DFT results

Q: What does optB88-vdW//rev-vdW-DF2 give for the reaction CoCp2(g) + 20 H2O(g) → Co(s) + 10 CO2(g) + 25 H2(g) (remark: this method missed its lab check, putting depositions too far uphill)?
A: The reaction energy (electronic) is 6.37 eV, the ΔG_rxn (200 °C, each gas at 1 bar) is -4.78 eV, the ΔG_rxn (300 °C, each gas at 1 bar) is -6.21 eV and the ΔG_rxn (400 °C, each gas at 1 bar) is -7.71 eV.

Q: What does RPBE//rev-vdW-DF2 give for the reaction ZrCl4(g) + 2 SiCl4(g) + 6 H2(g) → ZrSi2(s) + 12 HCl(g) (remark: this method missed its lab check, putting depositions too far uphill)?
A: The reaction energy (electronic) is 9.10 eV, the ΔG_rxn (200 °C, each gas at 1 bar) is 6.89 eV, the ΔG_rxn (300 °C, each gas at 1 bar) is 6.42 eV and the ΔG_rxn (400 °C, each gas at 1 bar) is 5.96 eV.

Q: What does optB88-vdW//rev-vdW-DF2 give for the reaction Ni(CH2CHCH2)Cp(g) + 3/2 (CH3)3CNH2(g) → Ni(s) + 25/6 CH3CHCH2(g) + 3/2 HCN(g) (remark: this method missed its lab check, putting depositions too far uphill)?
A: The reaction energy (electronic) is 2.62 eV, the ΔG_rxn (200 °C, each gas at 1 bar) is -0.47 eV, the ΔG_rxn (300 °C, each gas at 1 bar) is -1.05 eV and the ΔG_rxn (400 °C, each gas at 1 bar) is -1.63 eV.

Q: What does optB88-vdW//rev-vdW-DF2 give for the reaction 1/2 [Cu(iPr-amd)]2(g) + 1/2 Al(CH3)3(g) → Cu(s) + 1/2 Al(iPr-amd)(CH3)2(g) + 1/2 HiPr-amd(g) + 1/4 C2H4(g) (HiPr-amd: N,N'-diisopropylacetamidine, iPr-amd: N,N'-diisopropylacetamidinate) (remark: this method missed its lab check, putting depositions too far uphill)?
A: The reaction energy (electronic) is -1.06 eV, the ΔG_rxn (200 °C, each gas at 1 bar) is -1.26 eV, the ΔG_rxn (300 °C, each gas at 1 bar) is -1.30 eV and the ΔG_rxn (400 °C, each gas at 1 bar) is -1.35 eV.

Task: estimate the r2SCAN+rVV10//rev-vdW-DF2 result for the deposition of ZrAl2(s) from 6 Al(CH3)3(g) and one ZrI4(g) with release of 4 Al(CH3)2I(g) and 10 CH3(g) (remark: this method missed its lab check, putting depositions too far uphill).
Answer: reaction energy (electronic) 15.33 eV, ΔG_rxn (200 °C, each gas at 1 bar) 10.02 eV, ΔG_rxn (300 °C, each gas at 1 bar) 9.09 eV and ΔG_rxn (400 °C, each gas at 1 bar) 8.16 eV

Q: What does rev-vdW-DF2 give for the reaction 11/3 Ni2Al3(s) + Ni(CO)4(g) → 4/3 Al2O3(s) + 25/3 NiAl(s) + 4 C(s) (remark: this method missed its lab check, putting depositions too far uphill)?
A: The reaction energy (electronic) is -15.42 eV, the ΔG_rxn (200 °C, each gas at 1 bar) is -13.71 eV, the ΔG_rxn (300 °C, each gas at 1 bar) is -13.37 eV and the ΔG_rxn (400 °C, each gas at 1 bar) is -13.03 eV.

Task: estimate the r2SCAN+rVV10//rev-vdW-DF2 result for the reaction RhCp(CO)2(g) + 25/4 O2(g) → Rh(s) + 5 CO2(g) + 2 CO(g) + 5/2 H2O(g) (remark: this method missed its lab check, putting depositions too far uphill).
Answer: reaction energy (electronic) -24.73 eV, ΔG_rxn (200 °C, each gas at 1 bar) -25.96 eV, ΔG_rxn (300 °C, each gas at 1 bar) -26.23 eV and ΔG_rxn (400 °C, each gas at 1 bar) -26.51 eV

Q: What does RPBE//rev-vdW-DF2 give for the reaction Ti(C6H6)2(g) + 2/3 Si3H8(g) → TiSi2(s) + C6H6(g) + 3 C2H2(g) + 8/3 H2(g) (remark: this method missed its lab check, putting depositions too far uphill)?
A: The reaction energy (electronic) is 4.46 eV, the ΔG_rxn (200 °C, each gas at 1 bar) is 0.84 eV, the ΔG_rxn (300 °C, each gas at 1 bar) is 0.16 eV and the ΔG_rxn (400 °C, each gas at 1 bar) is -0.53 eV.